Simulation summary

formula & case & method & result \\
\hline
homogeneous gas-phase protolytic reaction between Al(OH)2Cl and H2O producing Al(OH)3 and HCl & - & ωB97X-D3(BJ) & length of the reacting Al–Cl bond in the first reactant 2.08 Å; MBO(Al–Cl) for the reacting bond in the first reactant 1.20; atomic charge of Al in the first reactant from Hirshfeld population analysis 0.67 e; bond distance d(H–O) (reactant 2, reacting bond) 0.96 Å; Mayer's bond order for the reacting hydrogen-oxygen bond in the second-listed reactant 1.00 \\
product complex for the gas-phase ligand-exchange reaction BCl2CH3 + Al(CH3)3 → BCl(CH3)2 + Al(CH3)2Cl & spin singlet & ωB97X-D3(BJ) & Al–Cl separation for the bond created by the reaction 2.29 Å; Al-Cl Mayer bond order (bond formed by the reaction) 0.64 \\
transition state for the gas-phase ligand-exchange reaction Sn(CH3)2Cl2 + Al(CH3)3 → Sn(CH3)3Cl + Al(CH3)2Cl & singlet PES & ωB97X-D3(BJ) & r_Al–Cl (forming bond) 2.37 Å; Mayer bond order of the developing aluminum–chlorine bond 0.49 \\
the gas-phase protolysis AlCl3 + HBr → AlBrCl2 + HCl & - & ωB97X-D3(BJ) & length of the reacting Al–Cl bond in the first reactant 2.07 Å; MBO(Al–Cl) for the reacting bond in the first reactant 1.27; atomic charge of Al in the first reactant from Hirshfeld population analysis 0.54 e; bond distance d(H–Br) (reactant 2, reacting bond) 1.42 Å; Mayer's bond order for the reacting hydrogen-bromine bond in the second-listed reactant 0.99 \\
transition state of the gas-phase ligand exchange MoCl5 + Al(N(CH3)2)3 → Mo(N(CH3)2)Cl4 + Al(N(CH3)2)2Cl & doublet channel, step 2 (of 2) & ωB97X-D3(BJ) & Al–Cl separation for the bond created by the reaction 2.15 Å; Al-Cl Mayer bond order (bond formed by the reaction) 1.01 \\
transition state for the gas-phase ligand-exchange reaction Al(CH3)2Cl + SiH2I2 → Al(CH3)2I + SiH2ClI & singlet PES & ωB97X-D3(BJ) & breaking aluminum–chlorine bond distance 2.32 Å; Mayer bond order of the scissile aluminum–chlorine bond 0.59; breaking silicon–iodine bond distance 2.74 Å; Mayer bond order of the scissile silicon–iodine bond 0.66; r_Al–I (forming bond) 2.61 Å; Mayer bond order of the developing aluminum–iodine bond 0.66 \\